First-principles data

DFT (PBEsol) predicts that HfAu5Zn4 (P4/mmm) (+2% biaxial strain in the (001) plane) (remark: doubtful) has an elastic strain energy of 3.455 meV atom⁻¹.
DFT (PBEsol) gives Ba2LaNbO6 (C2/m) (+1.5% shear strain between [010] and [100]) an elastic strain energy of 0.303 meV atom⁻¹ and a shearing stress of 0.415 GPa.